1. CrMoF6 (R-3): r2SCAN+U+rVV10 largest atomic moment 2.37 μB, magnetisation 0.00 T, lead of parallel spins over the best other order -4 meV per magnetic atom
2. orthorhombic NaInSb3As (No. 62): r2SCAN meta-GGA shear modulus 14 GPa, Young's modulus 35 GPa